Compound	Case	Functional	Remark	Intensity-weighted centroid of the harmonic frequencies [cm-1]
(101) surface of α-cristobalite SiO2 with 4.9 Q³ silanols/nm²	band of the skeletal bend at CH bonded to two C and Hf (mixed with the bend of CH bonded to two C and Hf; skeletal bend at Hf bonded to 10 C, Cl and O; the higher in wavenumber of 2 such; 4 modes per cell) at the reacting site after the step O-H* + HfCp2Cl2 → O-Hf(C5H5)2Cl* + HCl, 1.6 nm² supercell	rev-vdW-DF2	such values missed their lab check in r2SCAN+rVV10; the product may have lower forms	834